Simulation summary

We ran rSCAN on Ga4ZnCdO8 in No. 216 and found that its electron effective mass is 0.24 m_e.
When SiGe in No. 44 (+1.6% [100] uniaxial strain) is calculated with DFT-PBEsol (remark: doubtful: the gap is so narrow that the bands may be inverted), the electron effective mass is 0.29 m_e.
When BaSrZr2O6 in P4/mmm is calculated with DFT-PBEsol, the electron effective mass is 0.48 m_e.
When Cd5PbS2Se4 in No. 8 is calculated with GLLB-SC, the electron effective mass is 0.23 m_e.
When alpha-PbO in P4/nmm is calculated with PBE+D3(BJ), the electron effective mass is 0.31 m_e.
When SnSiO4 in No. 164 is calculated with DFT-PBE, the electron effective mass is 0.43 m_e.
We ran r2SCAN+D3(BJ) on H12CuSnN2O6 in No. 2 ((100)-plane biaxial strain: +1.5%) (remark: doubtful) and found that its electron effective mass is 3.64 m_e.
We ran DFT-r2SCAN on a sheet of ZrSSe (+1.5% biaxial strain in its plane) and found that its electron effective mass is 0.54 m_e.
When HgRb2F4 in No. 139 (at 1 gigapascals) is calculated with AM05, the electron effective mass is 0.61 m_e.
We ran LAK on ZrGeO4 (zirconium germanate) in No. 115 and found that its electron effective mass is 0.31 m_e.
When LaMg4NaP4 in No. 10 is calculated with DFT (LDA), the electron effective mass is 0.42 m_e.
We ran DFT-r2SCAN on Na2K2OCl2 in No. 139 and found that its electron effective mass is 0.47 m_e.
We ran DFT-PBEsol on Al2LuYO6 in No. 14 and found that its electron effective mass is 0.38 m_e.
When TiHfSr2O6 in No. 25 is calculated with DFT-PBEsol, the electron effective mass is 1.49 m_e.
We ran DFT-PBEsol on alpha-bismuth triborate ((100)-plane biaxial strain: +1.5%) and found that its electron effective mass is 0.97 m_e.
When In4Se3S in Cm is calculated with r2SCAN+rVV10, the electron effective mass is 0.13 m_e.
We ran PBE+D3(BJ) on W2Mo2Se7Te in Pm and found that its electron effective mass is 0.65 m_e.
When a two-dimensional (2D) nanosheet of Ge4P2BrCl (in-plane uniaxial ε = +1.5%, ⊥ shortest lattice translation) is calculated with DFT-PBEsol (remark: doubtful), the electron effective mass is 0.61 m_e.
We ran DFT-PBE on SnBi2NiO6 in No. 146 and found that its electron effective mass is 1.08 m_e.
When ZrHf3O8 in No. 1 is calculated with DFT-PBEsol, the electron effective mass is 1.33 m_e.
When Sn2ZrBa3O9 in No. 65 is calculated with DFT-PBE, the electron effective mass is 0.29 m_e.
We ran DFT (LDA) on YSi2VO8 in No. 119 and found that its electron effective mass is 2.67 m_e.
We ran GFN1-xTB (tight binding) on AlB3N4 in No. 44 (at 2 gigapascals) and found that its electron effective mass is 0.86 m_e.
When AgCdPO4 in No. 63 (-1.5% equibiaxial strain in (001), other strain components zero) is calculated with DFT-PBEsol, the electron effective mass is 0.36 m_e.